DFT results

Formula, Symmetry, Case, Theory, Distance between Rh and its 4 nearest Si neighbours [Å], Force constant k of the Rh–Si stretch (4 nearest Si atoms) [eV/Å²]
3C-CSi, F-43m, "substitutional Rh impurity at the C site (RhC), in the q = +1 charge state", r2SCAN, 2.18, 17.1